Simulation summary

According to transition-state theory on optB88-vdW//r2SCAN+rVV10 (no better than guessing on published processes), the initial uptake of RuO4 with no inhibitor on bare Ru(0001) versus α-cristobalite SiO2(101) with 4.9 Cl per nm² (precursor at 10 Pa) (remark: r2SCAN+rVV10 missed its lab check on sticking probabilities; first steps on ideal surfaces, not a film's selectivity; the limits are for a further step that takes 1 s or no time; this approach missed its lab check on selectivity; uptake on Ru(0001) may be too high) has a lower limit of log10 of the uptake rate on Ru(0001) over that on chlorinated cristobalite (150 °C) of 15.8, a lower limit of log10 of the uptake rate on Ru(0001) over that on chlorinated cristobalite (250 °C) of 13.6, a lower limit of log10 of the uptake rate on Ru(0001) over that on chlorinated cristobalite (350 °C) of 12.0, a upper limit of log10 of the uptake rate on Ru(0001) over that on chlorinated cristobalite (150 °C) of 19.3, a upper limit of log10 of the uptake rate on Ru(0001) over that on chlorinated cristobalite (250 °C) of 18.8 and a upper limit of log10 of the uptake rate on Ru(0001) over that on chlorinated cristobalite (350 °C) of 18.3.